Computed values

At the WC level, tetragonal CsNaOsO₄ (space group I-4, No. 82) (remark: without LO-TO splitting) shows a highest optical phonon frequency at Γ of 885 cm-1.

At the AM05 level, orthorhombic V₃B₄ (space group Immm, No. 71) (-1% [100] uniaxial strain) shows an electronic density of states near the Fermi level (within about 0.2 eV) of 0.412 states/eV per atom.

At the TM level, tetragonal TaSi (space group I4₁md, No. 109) shows a V/N of 16.7 Å3/atom.

At the r2SCAN meta-GGA level, trigonal Pb₂SnSe₂Te (space group P-3m1, No. 164) (biaxially strained by +1.5% in the (10-10) plane) shows a strain energy of 3.375 meV per atom and a mean in-plane stress σ∥ (positive = tensile) of 1.167 GPa.